DFT results

With rev-vdW-DF2//r2SCAN+rVV10, we obtain for the reaction O-H* + HfCp(NMe2)3 → O-Hf(C5H5)(NMe2)2* + HNMe2 (HfCp(NMe2)3 = (cyclopentadienyl)tris(dimethylamido)hafnium) at a full inhibitor layer of octylphosphonic acid (bound by OctPO3H2 + OH* → PC8H17O3* + H* + H2O; 5.0 per nm²), less one molecule per cell, on non-crystalline HfO2 with 6.7 surface OH groups per square nanometer (1.19 nm² surface unit cell) (remark: not checked against measurements; from a constrained structure, not a true saddle; one patch of a glass that a learned potential made; the reference layer relaxed to a lower form) an ETS relative to the separated reactants of 7.26 eV, an Ea from the adsorbed state of 7.98 eV and a ΔETS = ETS(with inhibitor) − ETS(without inhibitor), best site on each surface of 8.66 eV.
Calculations on the reaction O-[C3H9Si]* + Si(OH)(OtBu)3 → O-Si(OtBu)3* + [C3H9Si]OH (Si(OH)(OtBu)3 = tris(tert-butoxy)(hydroxy)silane) at a full inhibitor layer of (dimethylamino)trimethylsilane (bound by SiMe3(NMe2) + H* → SiC3H9* + C2H7N; 2.8 per nm²), less one molecule per cell, on non-crystalline SiO2 with 4.1 surface OH groups per square nanometer (1.45 nm² surface unit cell) with rev-vdW-DF2//r2SCAN+rVV10 (remark: not checked against measurements; a higher saddle may lie on the way; one patch of a glass that a learned potential made; the slab has a lower form) yield an ETS relative to the separated reactants of 2.59 eV and an Ea from the adsorbed state of 3.46 eV.
With rev-vdW-DF2//r2SCAN+rVV10, we obtain for the reaction HfI4 → HfI3* + I* at a full inhibitor layer of aniline (bound by aniline → C6H6N* + ½ H2; 2.7 per nm²), less one molecule per cell, on clean W(110) (1.48 nm² surface unit cell) (remark: not checked against measurements) an ETS relative to the separated reactants of -1.70 eV, an Ea from the adsorbed state of 0.65 eV and a ΔETS = ETS(with inhibitor) − ETS(without inhibitor), best site on each surface of 3.00 eV.
With HSE06-D3(BJ)//r2SCAN+rVV10, we obtain for the reaction O-H* + MoO2Cl2 → O-MoO2Cl* + HCl at a full inhibitor layer of (dimethylamino)dimethyl(3,3,3-trifluoropropyl)silane (bound by SiMe2(C2H4CF3)(NMe2) + H* → SiC5H10F3* + C2H7N; 1.8 per nm²), less one molecule per cell, on non-crystalline Al2O3 with 7.2 surface OH groups per square nanometer (1.11 nm² surface unit cell) (remark: not checked against measurements; one patch of a glass that a learned potential made; the slab has a lower form) an ETS relative to the separated reactants of -0.73 eV, an Ea from the adsorbed state of 0.88 eV, a reaction energy with the products still adsorbed, referenced to the separated reactants of -1.03 eV and an energy of the separated products relative to the separated reactants of -0.87 eV.
With r2SCAN+rVV10, we obtain for the reaction [C2H5O]* + MoCl5 → Cl* + [C2H5O]MoCl4 at a full inhibitor layer of ethanol (bound by EtOH → C2H5O* + H*; 5.1 per nm²) on bare TiSi2 (C54) (001) (1.57 nm² surface unit cell) (remark: not checked against measurements; an unconfirmed saddle; the slab has a lower form) an ETS relative to the separated reactants of -0.70 eV.
With optB88-vdW//r2SCAN+rVV10, we obtain for the reaction Ru(EtCp)(NC4H4) → C11H12NRu* + H* (by C-H scission, on the surface's metal atoms; Ru(EtCp)(NC4H4) = (ethylcyclopentadienyl)(pyrrolyl)ruthenium) at a full inhibitor layer of butanethiol (bound by BuSH → C4H9S* + ½ H2; 5.6 per nm²), less one molecule per cell, on bare TiN(100) (1.78 nm² cell) (remark: not checked against measurements; from a constrained structure, not a true saddle; the reference layer relaxed to a lower form) an ETS relative to the separated reactants of 3.84 eV, an Ea from the adsorbed state of 4.57 eV and a ΔETS = ETS(with inhibitor) − ETS(without inhibitor), best site on each surface of 4.42 eV.
With rev-vdW-DF2//r2SCAN+rVV10, we obtain for the reaction MoF6 → MoF5* + F* at a full inhibitor layer of butylphosphonic acid (bound by BuPO3H2 → PC4H10O3* + ½ H2; 5.9 per nm²) on clean Mo(110) (1.54 nm² surface unit cell) (remark: not checked against measurements; a structure isn't fully relaxed; from a constrained structure, not a true saddle; its electronic state is in doubt; the inhibitors move aside, over an unknown barrier) an ETS relative to the separated reactants of 5.15 eV and a ΔETS = ETS(with inhibitor) − ETS(without inhibitor), best site on each surface of 7.69 eV.
Calculations on the reaction Hf(NMe2)4 → C8H23HfN4* + H* (by C-H scission; Hf(NMe2)4 = tetrakis(dimethylamido)hafnium) at a full inhibitor layer of 1,3-diisopropylimidazol-2-ylidene (bound by IiPr → C9H15N2* + ½ H2; 1.9 per nm²), less one molecule per cell, on clean Ru(0001) (1.57 nm² surface unit cell) with optB88-vdW//r2SCAN+rVV10 (remark: not checked against measurements; the top may be a constrained point on the way into the layer) yield an ETS relative to the separated reactants of -0.94 eV and a ΔETS = ETS(with inhibitor) − ETS(without inhibitor), best site on each surface of 1.79 eV.
Calculations on the reaction Hf(NMe2)4 → C8H23HfN4* + H* (by C-H scission, on the surface's metal atoms; Hf(NMe2)4 = tetrakis(dimethylamido)hafnium) at a full inhibitor layer of (dimethylamino)trimethylsilane (bound by SiMe3(NMe2) → SiC5H14N* + ½ H2; 1.9 per nm²), less one molecule per cell, on pristine cubic TaN(100), distorted (1.54 nm² surface unit cell) with optB88-vdW//r2SCAN+rVV10 (remark: not checked against measurements; its electronic state is in doubt; the ideal slab's distortion is peculiar to this cell) yield an ETS relative to the separated reactants of -0.24 eV, an Ea from the adsorbed state of 1.24 eV and a ΔETS = ETS(with inhibitor) − ETS(without inhibitor), best site on each surface of 2.72 eV.
Calculations on the reaction C6H9* + H2 → BuCCH + H* at a full inhibitor layer of 1-hexyne (bound by BuCCH → C6H9* + ½ H2; 6.1 per nm²) on clean Cu(111) (1.48 nm² surface unit cell) with r2SCAN+rVV10 (remark: this method missed its lab check on layers' densities and losses; a higher saddle may lie on the way; a lower path may exist) yield an ETS relative to the separated reactants of 1.29 eV and a largest local barrier along the path, from an on-path minimum of 1.09 eV.
With optB88-vdW//r2SCAN+rVV10, we obtain for the reaction O-H* + Ru(tmm)(CO)3 → O-Ru(CO)3(tmm·H)* (Ru(tmm)(CO)3 = tricarbonyl(trimethylenemethane)ruthenium) at a full inhibitor layer of (dimethylamino)trimethylsilane (bound by SiMe3(NMe2) + H* → SiC3H9* + C2H7N; 2.8 per nm²), less one molecule per cell, on wz-CoO(0001) with 5.7 bridging OH nm⁻², as a model of the native oxide on cobalt (1.40 nm² surface unit cell) (remark: not checked against measurements; this method nearly closes the oxide's gap) an ETS relative to the separated reactants of 0.59 eV, an Ea from the adsorbed state of 1.55 eV, a ΔETS = ETS(with inhibitor) − ETS(without inhibitor), best site on each surface of 0.43 eV and a reaction energy with the products still adsorbed, referenced to the separated reactants of -0.55 eV.
Calculations on the reaction MoO2Cl2 → MoO2Cl* + Cl* at a full inhibitor layer of butanethiol (bound by BuSH → C4H9S* + ½ H2; 6.5 per nm²) on clean (110) surface of NiAl (0.92 nm² surface unit cell) with rev-vdW-DF2//r2SCAN+rVV10 (remark: not checked against measurements; an inhibitor lifts off the surface, over an unknown barrier; from a constrained structure, not a true saddle; includes a rearrangement of the surface; the inhibitors move aside, over an unknown barrier; the top may be a constrained point on the way into the layer) yield an ETS relative to the separated reactants of 0.69 eV, an Ea from the adsorbed state of 1.24 eV and a ΔETS = ETS(with inhibitor) − ETS(without inhibitor), best site on each surface of 2.87 eV.
Calculations on the reaction Mo(NtBu)2(NMe2)* + H2 → MoH(NtBu)2* + HNMe2 on β-Si3N4(0001) with 6.0 OH and 6.0 NH per nm², carrying the product of O-H* + Mo(NtBu)2(NMe2)2 → O-Mo(NtBu)2(NMe2)* + HNMe2 (1.50 nm² surface unit cell) with r2SCAN+rVV10 (remark: not checked against measurements; the precursor's own reaction is doubtful; the reference surface relaxed to a lower form; the slab has a lower form) yield an ETS relative to the separated reactants of 1.35 eV, a reaction energy with the products still adsorbed, referenced to the separated reactants of -0.13 eV, an energy of the separated products relative to the separated reactants of 0.92 eV and a product desorption energy of 1.06 eV.
With optB88-vdW//r2SCAN+rVV10, we obtain for the reaction [C4H9S]* + Ru(tmm)(CO)3 → [C4H9S]Ru(tmm)(CO)2* + CO (Ru(tmm)(CO)3 = tricarbonyl(trimethylenemethane)ruthenium) at a full inhibitor layer of butanethiol (bound by BuSH → C4H9S* + H*; 4.4 per nm²) on bare NiSi(010), in the setting Pnma, whose b is the shortest axis (1.13 nm² cell) (remark: not checked against measurements; a higher saddle may lie on the way; from a constrained structure, not a true saddle; the slab has a lower form) an ETS relative to the separated reactants of 2.10 eV and an Ea from the adsorbed state of 2.86 eV.
Calculations on the reaction N-H* + MoO2Cl2 → N-MoOCl2(OH)* at a full inhibitor layer of butanethiol (bound by BuSH + NH2* → C4H9S* + NH3; 3.4 per nm²), less one molecule per cell, on (2×1)-reconstructed Si(100) with each dimer capped by one NH2 and one H (NH2 groups all on the same side of the row) (1.18 nm² surface unit cell) with HSE06-D3(BJ)//r2SCAN+rVV10 (remark: not checked against measurements) yield an ETS relative to the separated reactants of 0.57 eV, an Ea from the adsorbed state of 1.90 eV, a ΔETS = ETS(with inhibitor) − ETS(without inhibitor), best site on each surface of 1.33 eV and a reaction energy with the products still adsorbed, referenced to the separated reactants of -0.63 eV.
Calculations on the reaction MoO2Cl2 → MoO2Cl* + Cl* at a full inhibitor layer of butylphosphonic acid (bound by BuPO3H2 → PC4H10O3* + ½ H2; 4.8 per nm²) on bare Pt(111) (1.67 nm² cell) with r2SCAN+rVV10 (remark: not checked against measurements; from a constrained structure, not a true saddle; the top may be a constrained point on the way into the layer) yield an ETS relative to the separated reactants of 0.51 eV and a ΔETS = ETS(with inhibitor) − ETS(without inhibitor), best site on each surface of 2.11 eV.
With rev-vdW-DF2//r2SCAN+rVV10, we obtain for the reaction CoCp2 → C10H9Co* + H* (by C-H scission, and then H2O leaves to the gas, taking the surface's OH with it; CoCp2 = bis(cyclopentadienyl)cobalt) on disordered RuO2 layer on Ru(0001), with 3.8 OH per nm² (a model of ruthenium's native oxide) (1.57 nm² cell) (remark: r2SCAN+rVV10 missed its lab check on barriers; its electronic state is in doubt; one patch of a glass that a learned potential made) an ETS relative to the separated reactants of -0.80 eV.
Calculations on the reaction MoOCl4 → MoOCl3* + Cl* (opening one of the surface's Si-Ge bonds) on H-terminated Si0.5Ge0.5(100)-(2×1) (one H per dimer atom) (1.22 nm² surface unit cell) with HSE06-D3(BJ)//r2SCAN+rVV10 (remark: r2SCAN+rVV10 missed its lab check on barriers; a lower path may exist; a spin crossing wasn't calculated; a structure isn't fully relaxed; its electronic state is in doubt; one random arrangement of the alloy; other bonds change too) yield an ETS relative to the separated reactants of -0.24 eV.
With rev-vdW-DF2//r2SCAN+rVV10, we obtain for the reaction O-[C3H9Si]* + HfCl4 → O-HfCl3* + [C3H9Si]Cl at a full inhibitor layer of (dimethylamino)trimethylsilane (bound by SiMe3(NMe2) + H* → SiC3H9* + C2H7N; 2.3 per nm²) on rutile SnO2(110) bearing 4.7 on-top (terminal) OH and 4.7 bridging OH per square nanometre (1.29 nm² surface unit cell) (remark: not checked against measurements; sensitive to the slab's thickness; the top may be a constrained point on the way into the layer) an ETS relative to the separated reactants of 1.29 eV.
Calculations on the reaction MoF6 → MoF5* + F* on Ge(100)-(2×1), with one H on each dimer atom (1.28 nm² cell) with rev-vdW-DF2//r2SCAN+rVV10 (remark: r2SCAN+rVV10 missed its lab check on barriers; a structure isn't fully relaxed; its electronic state is in doubt) yield an ETS relative to the separated reactants of 1.16 eV.
With rev-vdW-DF2//r2SCAN+rVV10, we obtain for the reaction HfCl4 → HfCl3* + Cl* at a full inhibitor layer of butanethiol (bound by BuSH + OH* → C4H9S* + H2O; 5.8 per nm²), less one molecule per cell, on hydroxylated hexagonal La2O3(0001) slab with a surface OH concentration of 10.0 nm⁻² (1.20 nm² surface unit cell) (remark: not checked against measurements; other bonds change too; the inhibitors move aside, over an unknown barrier; the slab has a lower form; the surface has many forms, and lower ones may exist; the top may be a constrained point on the way into the layer) an ETS relative to the separated reactants of 0.16 eV and a ΔETS = ETS(with inhibitor) − ETS(without inhibitor), best site on each surface of 2.89 eV.